Computed values

vitreous In$_2$O$_3$, reaction In-O + CH3OH → In-OCH3 + H-O of one molecule with one In-O bond, at one 2.24 Å bond picked for a low transition state, with the attacked In bonded to 5 O, and the leaving O to 4 In at angles of 97°, 101° and 135° to the bond, in the product by r2SCAN+rVV10 (remark: a learned potential made the glass; other bonds change too; the molecule falls apart with no barrier) => Bader charge of the attacked In 1.93 e, Bader charge of the leaving O -1.29 e, Bader charge of the molecule's O -1.25 e, Bader charge of the transferred H 0.63 e